Simulation summary

As2 Ga1 In1 O1 Rb2 (Cm) by optB88-vdW → energy of mixing from Rb2In2As2O and Rb2Ga2As2O in the C2/m structure 7.289 meV/atom